Computed values

the 4-cation-layer rutile (P42/mnm) TiO2(110) slab in vacuum (1 adsorbed NH3 per face in a 2×1 cell (38 Å²)) was studied in r2SCAN on r2SCAN+rVV10 geometries (remark: not checked against measurements; these methods wrongly put other TiO2 phases below rutile), where its total energy referenced to the bulk P42/mnm rutile phase and isolated NH3 molecules (T = 0 K) equals 48.1 meV per cation.

Within r2SCAN+rVV10, a structurally rearranged, initially clean (001) face of monoclinic HfO2 that has adsorbed 11.4 HCl molecules per square nanometer (simulation cell with a 1.05 nm² cross-section parallel to the surface) (remark: a rebuilt layer, which a real surface needn't reach; from a provisional projection) is found to have an average O-Hf back-bond ICOHP before surface modification (bonds that stay intact, surface O that receives 1 added H) of -5.83 eV and a bond-averaged ICOHP for intact back bonds from surface O with 1 added H to neighboring Hf, after modification of -4.48 eV.

Within optB88-vdW//rev-vdW-DF2, Al(Me-amd)(CH3)2 adsorbed on Cu(111) (Me-amd: N,N'-dimethylacetamidinate) (remark: the same calculation in rev-vdW-DF2 missed its lab check) is found to have an adsorption energy, with more negative values meaning stronger binding of -1.07 eV and a reaction energy to form it from solid aluminum and gaseous CH4, NH3 and H2 of 3.23 eV.

Within RPBE//r2SCAN+rVV10, the reaction O-H* + (O)2MoCl3* → (O)3MoCl2* + HCl (later ligand exchange; following O-H* + MoCl5 → O-MoCl4* + HCl and then O-H* + O-MoCl4* → (O)2MoCl3* + HCl; the grafted Mo is bonded to two O and one OH of the surface) on hydroxyl-terminated α-Al2O3(0001), 15.3 bridging OH per nm² (cell cross-section 1.37 nm² parallel to the surface) (remark: r2SCAN+rVV10 missed its lab check on barriers; a higher saddle may lie on the way) is found to have an energy barrier measured from an intermediate of 0.70 eV, a reverse activation energy from an intermediate of 0.49 eV and an energetic span of the reaction path, desorption included (largest rise from any state to a later one) of 0.70 eV.

Within HSE06 hybrid DFT, Li on Zr's site in monoclinic ZrO2 (P21/c) (net spin 1 μB at charge 0 and 0 μB at charge -1) (remark: such values missed their lab check) is found to have a lattice relaxation energy in charge state 0, starting from the relaxed structure of charge state -1 of 1.43 eV, a Huang–Rhys factor in charge state 0, starting from the geometry of charge state -1 of 36, an effective mode energy in charge state 0, one-dimensional 0/-1 configuration coordinate of 35 meV, a lattice relaxation energy in charge state -1, starting from the relaxed structure of charge state 0 of 1.59 eV, a Huang–Rhys factor in charge state -1, starting from the geometry of charge state 0 of 40 and an effective mode energy in charge state -1, one-dimensional 0/-1 configuration coordinate of 36 meV.

Interstitial H (charge -1; 2.5 Å into the Si from the interface; nearest its centre are H at 0.0 Å, Si at 1.6 Å and O at 2.3 Å) in a stack of structural model 2 of SiO2 on (001)-oriented Si was studied in PBEsol on HSE06 geometries (remark: atoms' shifts narrowly missed their lab check; one small model of the interface), where its defect-induced Si 2p XPS binding energy shift in the initial-state approximation for the one atom of the higher-valued of 2 types located 2.8 Å from the center of the defect equals -0.47 eV, its defect-induced initial-state Si 2p binding-energy shift for one atom 3.0 Å from the defect center (lower-valued of 2 site types at that distance) equals -0.40 eV, its defect-induced Si 2p XPS binding energy shift in the initial-state approximation for the one atom of the higher-valued of 2 types located 3.0 Å from the center of the defect equals -0.22 eV, its defect-induced initial-state Si 2p binding-energy shift for one atom 3.3 Å from the defect center (lower-valued of 2 site types at that distance) equals -0.38 eV, its defect-induced Si 2p XPS binding energy shift in the initial-state approximation for the one atom of the higher-valued of 2 types located 3.3 Å from the center of the defect equals -0.24 eV and its defect-induced O 1s BE shift in the initial-state approximation (one atom, 3.9 Å from the defect center) equals -0.29 eV.

Within transition-state theory on r2SCAN+rVV10 (no better than guessing on published processes), the initial uptake of MoOF4 after the inhibitor (dimethylamino)trimethylsilane (100 Pa; a layer with a one-molecule gap in each cell wherever it stays) on Mo(110) (clean) vs. a-SiO2 (4.1 OH nm⁻²) (precursor supplied at 10 Pa) (remark: this method missed its lab check on sticking probabilities; first steps on ideal surfaces, not a film's selectivity; one patch of a glass that a learned potential made; the slab has a lower form; this approach missed its lab check on selectivity; uptake on Mo(110) may be too high) is found to have a log10[uptake rate on Mo(110) / uptake rate on SiO2] at 250 °C of 5.7.

Within r2SCAN+rVV10, an inhibitor layer of 1,3-diisopropylimidazol-2-ylidene (bound by IiPr → C9H15N2* + ½ H2) on bare Mo(110) (1.54 nm² cell, 0.7 molecules per nm²) is found to have an average length of the C–Mo bonds anchoring the molecules to the surface of 2.37 angstrom, an average length of the N–Mo bonds anchoring the molecules to the surface of 2.12 angstrom, a mean Bader charge of the largest adsorbed fragment of a molecule of -1.59 e and a Δμz of the cell relative to the uninhibited surface, with z along the outward normal and positive meaning positive end outward of 0.95 e Å.

near-interface O vacancy in Al2O3/Ge(001) (0.4 Å into the amorphous Al2O3 from interface 1, the upper (001) face of Ge against Al2O3, total charge +1, reaction: H in the O vacancy → the vacancy + H on a nearby anion) was studied in HISS (remark: one path at one site in one model; an end point may not be fully relaxed; may include a change elsewhere in the stack; more than one step, with one saddle converged; the path dips below its end; the products have a lower arrangement; not checked against measurements), where its ETS − EFS equals 0.64 eV.

Within LAK on r2SCAN geometries, an O atom (bonded to 1 In and 2 Zn; to 2 In and 1 Zn without the defect; 3.25 Å from the defect) at an O vacancy holding one H (charge -1; as H on metal; the missing O was bonded to 1 In, 1 Ga and 2 Zn; nearest metals Ga at 1.5 Å, In at 1.9 Å, Zn at 2.2 Å, In at 3.0 Å and In at 3.6 Å) in non-crystalline In–Ga–Zn oxide with [In]:[Ga]:[Zn] = 2:1:2 (remark: such values missed their lab check; a learned potential made the glass; metals trap two of the electrons, and in HSE06 such forms are almost never as stable as charge +1) is found to have a ¹⁷O quadrupolar coupling constant C_Q of -2.10 MHz.

OH adlayer on Si-terminated MnP-type RhSi(011) (b < a < c) (1.58 nm² of surface per periodic cell) was studied in rev-vdW-DF2 (remark: the surface itself rearranges; at best metastable in rev-vdW-DF2), where its Φ(θ = 13.9 nm⁻²) equals 4.65 eV and its average QTAIM (Bader) charge per adsorbate at 13.9 nm⁻² equals -0.76 e.

Within PBE0-D3(BJ)/SMD//B3LYP-D4, Ge–Si bond cleavage in Ge(SiH3)(OH)2-SiH3 (SiGe cluster model) by OH⁻ and N(CH3)4⁺ in aqueous solution (1 M pre-complexed etchant, +3 explicit H2O, associative route) (remark: this method missed its lab check; ωB97M-V's barriers for Ge and SiGe are far above those from measured etch rates) is found to have a largest free energy barrier at 25 °C measured from the reactants or any preceding minimum of 67.3 kJ mol⁻¹ and a log10 of the per-bond transition state theory rate in s⁻¹ at 25 °C with 1 M preformed etchant complex of 1.0.